Computed values

Calculations on the (10-2) surface of Ti6VO12 (P1) with r2SCAN yield a surface energy σ of 0.94 J m-2. Calculations on CuPtLi₂ (110) (Fm-3m, no. 225) with r2SCAN yield a surface energy σ of 0.94 J m-2. Calculations on CuMnP (11-21) (P-62m, no. 189) with r2SCAN yield a surface energy σ of 0.88 J m-2. With r2SCAN, we obtain for InCuMn₂ (110) (F-43m, no. 216) a surface energy σ of 1.18 J m-2. Calculations on cubic praseodymium trihydride (110) with r2SCAN yield a surface energy σ of 0.81 J m-2. Calculations on MnZrAs₂ (01-13) (P-3m1, no. 164) with r2SCAN yield a surface energy σ of 0.64 J m-2. Calculations on Mg₉Bi₂Te₆ (20-1) (C2, no. 5) with r2SCAN+rVV10 yield a surface energy σ of 0.41 J m-2. Calculations on the (211) surface of Pt2MoO7 (C2) with r2SCAN (remark: may be polar) yield a surface energy σ of 1.22 J m-2.